We ran ωB97M-V//ωB97X-D3(BJ) on electron-impact cracking of MoO2(NH2)2 gas to MoO(NH2)2⁺ + O + 2e⁻ (remark: not checked against measurements) and found that its reaction threshold energy from thermochemistry at 0 K is 13.58 eV.
We ran r²SCAN on an O atom (bonded to 1 In, 2 Ga and 1 Zn; 2.71 Å from the defect) at an O vacancy holding one H (charge -1; as H on metal; the missing O was bonded to 2 In and 1 Ga; nearest metals In at 1.9 Å, In at 2.5 Å, Ga at 3.1 Å, Ga at 3.7 Å and Ga at 3.8 Å) in amorphous InGaZnO4 (remark: not checked against measurements; a learned potential made the glass; it may ionize in a larger cell; metals trap two of the electrons, and in HSE06 such forms are almost never as stable as charge +1; without the cell's charged background, about 0.2 eV higher per unit of positive charge; with the core hole its sign may differ) and found that its O 1s binding energy shift without final-state effects, relative to the O average in the defect-free film is 0.59 eV and its O 1s binding energy shift without final-state effects, relative to the same atom in the absence of the defect is 0.04 eV.
When N incorporated on the P sublattice (NP) in 3C-GaP is calculated with HSE06, the N–Ga nearest-neighbour bond length for charge 0 is 2.08 Å, the Δr(N) from the lattice site, q = 0 is 0.00 Å, the N–Ga nearest-neighbour bond length for charge -1 is 2.04 Å and the Δr(N) from the lattice site, q = -1 is 0.02 Å.
When a C atom (in CH3O; bonded to 3 H and O) of reacted SiMe3(OMe) (split into C3H9Si (on O) and CH3O (on Mo)) on O-covered Mo(110) (0.50 ML, threefold sites, 2×1) (surface coverage 0.89 nm⁻²) is calculated with RPBE ΔSCF on r2SCAN+rVV10 geometries (remark: not checked against measurements; other products may be lower), the core-level C 1s binding-energy shift (relative to C bonded to 3 H and O in gaseous SiMe3(OMe), after adding the adsorbate-free surface's work function) is -0.98 eV.
When the elementary step SiHCH2CHCH2* → SiCH2CHCH2* + H* at the Co/Si-terminated (110) surface of CoSi2 is calculated with RPBE//rev-vdW-DF2 (remark: the surface itself rearranges; the saddle has no imaginary mode on a rigid slab), the activation energy from the adsorbed reactant is 0.36 eV.
We ran ωB97M-V//r2SCAN+rVV10 on the reaction [C2H3O2]* + Ta(NMe2)5 → NMe2* + [C2H3O2]Ta(NMe2)4 (Ta(NMe2)5 = pentakis(dimethylamido)tantalum) at a full inhibitor layer of acetic acid (bound by AcOH + OH* → C2H3O2* + H2O; 3.4 per nm²), less one molecule per cell, on non-crystalline SiO2 with 4.1 surface OH groups per square nanometer (1.45 nm² surface unit cell) (remark: not checked against measurements; one patch of a glass that a learned potential made; the separated products may be too high; the slab has a lower form) and found that its reaction energy from the separated reactants to the separated products is -0.38 eV.
We ran PBEsol on rescaled r2SCAN geometries on the Cu_Ir-C_i pair in Ir (Fm-3m) (108-atom host supercell) (remark: not checked against measurements; only an order of magnitude, with no vibrational entropy) and found that its equilibrium log₁₀[c_pair/(c_1 c_2)] in dilute solution at 100 °C (c_1 and c_2 for unpaired atoms, all concentrations per host atom) is 6.0 and its equilibrium log₁₀[c_pair/(c_1 c_2)] in dilute solution at 400 °C (c_1 and c_2 for unpaired atoms, all concentrations per host atom) is 3.7.
When a rearranged hexagonal La2O3(0001) surface, hydroxylated with OH groups, with 2.5 F/nm² substituted one-for-one for OH (surface unit cell of 1.20 nm²) is calculated with HSE06//r2SCAN+rVV10, the valence-band maximum (VBM) of the upper half-slab on the absolute vacuum scale is -5.21 eV and the LUMO level of the upper half of the slab relative to vacuum is -0.69 eV.